Simulation summary

Calculations on InS (Pnnm) with mBEEF yield a hole effective mass (harmonic mean over directions) of 0.598 m_0.
With SOGGA11, we obtain for HfAg₃NaS₄ (P4̄3m, #215) a hole effective mass (harmonic mean over directions) of 0.985 m_0, a GH of 14.44 GPa, a VRH-averaged elastic modulus E of 36.50 GPa, an elastic constant C11 of 51.80 GPa and an elastic constant C12 of 12.78 GPa.
With r2SCAN+D3(BJ), we obtain for PAt₃ (R3̄, #148) a hole effective mass (harmonic mean over directions) of 1.571 m_0.
Calculations on Ca₂SiSe₄ (Cmmm, #65) with r2SCAN yield a hole effective mass (harmonic mean over directions) of 0.370 m_0 and a median photon energy of the optical transitions of 5.664 eV.
With rSCAN, we obtain for TiSi₂O₆ (C2, #5) (+2.4% uniaxial strain parallel to [010]) a hole effective mass (harmonic mean over directions) of 2.793 m_0.
With vdW-DF3-opt1, we obtain for cadmium cyanamide (R3̄m, #166) (remark: doubtful) a hole effective mass (harmonic mean over directions) of 0.805 m_0.
Calculations on AlGaB₂As₄ (P1, #1) with r2SCAN yield a hole effective mass (harmonic mean over directions) of 0.207 m_0 and an energy relative to the ordered Amm2 structure of 17.37 meV per atom.
Calculations on MgGeIn2Sb2O8 (Cm) (on the lattice of MgGeAl2In2O8) with PBEsol yield a hole effective mass (harmonic mean over directions) of 1.702 m_0.
With LAK, we obtain for Bi₄Ir₄TeS₃ (R3, #146) a hole effective mass (harmonic mean over directions) of 0.410 m_0 and a median photon energy of the optical transitions of 2.751 eV.
Calculations on C₇H₇NO₂Te₄ (P2₁/c, #14) with r2SCAN+D3(BJ) yield a hole effective mass (harmonic mean over directions) of 1.409 m_0.
Calculations on In₃Ra₂BaSi₃H₃ (R3, #146) with r2SCAN yield a hole effective mass (harmonic mean over directions) of 0.118 m_0, a GH of 33.04 GPa, a VRH-averaged elastic modulus E of 79.38 GPa, an elastic constant C11 of 109.5 GPa and an elastic constant C12 of 28.41 GPa.
Calculations on ZrSnSSe₃ (P2₁/m, #11) with r2SCAN+D3(BJ) yield a hole effective mass (harmonic mean over directions) of 0.713 m_0.
With r2SCAN+D3(BJ), we obtain for C₁₂H₁₆CdN₂O₈ (C2/m, #12) (remark: doubtful) a hole effective mass (harmonic mean over directions) of 4.334 m_0.
Calculations on Al₃In₂P₅ (R3m, #160) ((101̄0) plane strained biaxially by -0.75%) with PBEsol yield a hole effective mass (harmonic mean over directions) of 0.311 m_0, a ΔE vs. the undeformed cell of 1.196 meV per atom and a half-trace of the in-plane stress tensor (compression negative) of -1.128 GPa.
With r2SCAN, we obtain for calcium selenite (P2₁/c, #14) ((010) plane strained biaxially by +1.5%) (remark: doubtful) a hole effective mass (harmonic mean over directions) of 3.665 m_0.
With optPBE-vdW, we obtain for TlNa₂PTe₄ (I4̄2m, #121) a hole effective mass (harmonic mean over directions) of 0.705 m_0.